According to r²SCAN and r²SCAN+rVV10, rhombohedral Ba3InS6Sm (#167) has a static dielectric constant of 15.